First-principles data

clean Si(001)-(2×1) under −3.0% biaxial strain, neutral In atom on Si's site, A = 2.22 nm² per surface cell
functional: r²SCAN+rVV10
remark: this method missed its lab check; may include the trapping of the dopant's carrier
segregation energy from the ninth to the top atomic layer, negative if favourable: -1.43 eV
second-layer (first subsurface layer) segregation energy, referenced to the ninth layer, negative if favourable: -0.89 eV
segregation energy from the ninth to the third atomic layer (between the dimer rows), negative if favourable: -0.56 eV
third-layer segregation energy under a dimer row, referenced to the ninth layer, negative if favourable: -0.93 eV
segregation energy from layer 9 to layer 4 (between dimer rows), negative if favorable: -0.38 eV
E_seg, 9th → 6th layer (negative if favorable): -0.08 eV

hydrogen-covered silicon (001)-2×1 surface with its in-plane lattice parameter changed by +1.5%, neutral Pb atom on Si's site, A = 2.44 nm² per surface cell
functional: r²SCAN+rVV10
remark: this method missed its lab check
segregation energy from the ninth to the top atomic layer, negative if favourable: -0.06 eV
second-layer (first subsurface layer) segregation energy, referenced to the ninth layer, negative if favourable: -0.27 eV
segregation energy from the ninth to the third atomic layer (between the dimer rows), negative if favourable: -0.36 eV
third-layer segregation energy under a dimer row, referenced to the ninth layer, negative if favourable: 0.12 eV
segregation energy from layer 9 to layer 4 (between dimer rows), negative if favorable: -0.27 eV
E(layer 4, under a dimer row) − E(layer 9): 0.21 eV